Calculated properties

1. Na3Bi [Fm-3m]: DFT (PBEsol) lowest optical phonon frequency at Γ (imaginary shown as negative) 74.73 cm-1
2. Zr2TiTaSi8 [P2, No. 3]: MACE-MPA-0 (machine-learned potential) lowest optical phonon frequency at Γ (imaginary shown as negative) 101.7 cm-1
3. MnGaSe2I [P2/m, No. 10]: MACE-MPA-0 (machine-learned potential) (remark: not the ground state) lowest optical phonon frequency at Γ (imaginary shown as negative) 20.58 cm-1
4. zinc-blende InAs, -2% (001) biaxial strain: SevenNet-l3i5+D3(BJ) (machine-learned potential) lowest optical phonon frequency at Γ (imaginary shown as negative) 205.0 cm-1
5. CuPt-type In0.5Ga0.5As, -2% (0001) biaxial strain: MACE-MPA-0 (machine-learned potential) lowest optical phonon frequency at Γ (imaginary shown as negative) 46.09 cm-1
6. C [Fd-3m], -1% uniaxial strain along [001]: non-SCC DFTB (tight binding) lowest optical phonon frequency at Γ (imaginary shown as negative) 1379 cm-1
7. BaMgBiCl [P4/nmm, No. 129]: RPBE lowest optical phonon frequency at Γ (imaginary shown as negative) -43.83 cm-1
8. TiW6 [Fmmm]: PET-OMAD-S (machine-learned potential) lowest optical phonon frequency at Γ (imaginary shown as negative) 44.21 cm-1
9. Li2O [Pn-3m, No. 224]: PBEsol+SOC lowest optical phonon frequency at Γ (imaginary shown as negative) -82.14 cm-1
10. ordered Cd0.5Zn0.5WO4 [P2, No. 3]: PET-OMAD-S (machine-learned potential) lowest optical phonon frequency at Γ (imaginary shown as negative) 70.78 cm-1
11. ordered CsCl0.5Br0.5 [R-3m, No. 166]: DFT (PBE) lowest optical phonon frequency at Γ (imaginary shown as negative) 43.58 cm-1
12. ordered Sn0.75Si0.25C [P-43m, No. 215], +1.2% (001) biaxial strain: DFT (PBE) lowest optical phonon frequency at Γ (imaginary shown as negative) 137.4 cm-1, relative permittivity εr (electronic contribution, averaged over directions) 9.664, polarization-averaged long-wavelength refractive index 3.109
13. Ga6AsSb5 [Cm, No. 8]: PET-MAD-S 1.6 (machine-learned potential) lowest optical phonon frequency at Γ (imaginary shown as negative) 49.13 cm-1
14. MgCdTe2 [P-4m2], -2.4% uniaxial strain along [001], other dimensions held: DFT (PBEsol) (remark: doubtful: the differences between the cells may be largely numerical noise or rounding) lowest optical phonon frequency at Γ (imaginary shown as negative) 31.77 cm-1
15. NbP [I4_1md, No. 109]: optB86b-vdW lowest optical phonon frequency at Γ (imaginary shown as negative) 179.6 cm-1
16. BaPd2Bi2 [P4/mmm, No. 123]: PET-OMat-S (machine-learned potential) lowest optical phonon frequency at Γ (imaginary shown as negative) 11.76 cm-1
17. CsIF2 [R-3m, No. 166]: DFT (PBEsol) lowest optical phonon frequency at Γ (imaginary shown as negative) 41.44 cm-1
18. rutile MgF2, -1.5% strain applied along the [100] axis: SevenNet-0 (machine-learned potential) lowest optical phonon frequency at Γ (imaginary shown as negative) 98.30 cm-1
19. InYAl2N4 [P-42m, No. 111]: DFT (PBE) lowest optical phonon frequency at Γ (imaginary shown as negative) 134.3 cm-1
20. ordered Si0.5Ge0.5 [P3m1, No. 156], +1.2% strain applied along the [11-20] axis: GFN1-xTB (tight binding) lowest optical phonon frequency at Γ (imaginary shown as negative) 47.86 cm-1
21. NaSr2SiI [P4mm, No. 99], sheared by +6.75% between the [100] and [001] axes: DFT (r2SCAN) lowest optical phonon frequency at Γ (imaginary shown as negative) 42.89 cm-1
22. WS2 [P6_3/mmc, No. 194], +1% (0001) biaxial strain: PET-OMat-S+D3(BJ) (machine-learned potential) lowest optical phonon frequency at Γ (imaginary shown as negative) 22.94 cm-1
23. ordered Sn0.125Si0.875 [Pm, No. 6]: GFN1-xTB (tight binding) lowest optical phonon frequency at Γ (imaginary shown as negative) 42.48 cm-1
24. WTe2, sheet: PET-OMat-S (machine-learned potential) lowest optical phonon frequency at Γ (imaginary shown as negative) 119.6 cm-1
25. orthorhombic SiSe2 [Ibam, No. 72]: DFT-LDA (remark: doubtful: it relaxed to a cell whose proportions differ from the given one's by over 8%) lowest optical phonon frequency at Γ (imaginary shown as negative) 49.77 cm-1
26. ordered SnZr0.5Ti0.5O3 [P4mm, No. 99]: MACE-MPA-0 (machine-learned potential) (remark: doubtful: it relaxed to a cell whose proportions differ from the given one's by over 8%) lowest optical phonon frequency at Γ (imaginary shown as negative) -38.72 cm-1
27. MoSSe, sheet: GFN1-xTB (tight binding) lowest optical phonon frequency at Γ (imaginary shown as negative) 97.16 cm-1
28. BaSe3 [P-42_1m, No. 113], +2.25% (001) biaxial strain: vdW-DF-cx lowest optical phonon frequency at Γ (imaginary shown as negative) 54.34 cm-1
29. IrRhAl2 [P4/mmm, No. 123]: MACE-MPA-0 (machine-learned potential) lowest optical phonon frequency at Γ (imaginary shown as negative) 107.5 cm-1
30. GeSc2Te4 [I-4m2, No. 119]: PET-MAD-S 1.6 (machine-learned potential) lowest optical phonon frequency at Γ (imaginary shown as negative) -69.91 cm-1
31. LaRh2InPb [I4mm, No. 107]: MACE-MPA-0 (machine-learned potential) lowest optical phonon frequency at Γ (imaginary shown as negative) 32.38 cm-1
32. wurtzite InN [P6_3mc, No. 186]: DFT (r2SCAN) lowest optical phonon frequency at Γ (imaginary shown as negative) 86.51 cm-1